tetragonal ordered Ba₀.₀₆₂₅Sr₀.₉₃₇₅ (P4/mmm, #123), neutral vacant strontium site (site 6 of 7), 32-site supercell / r2SCAN+D3(BJ)-ATM+SOC / average DOS within approximately ±0.4 eV of the Fermi level 1.275 states/eV per atom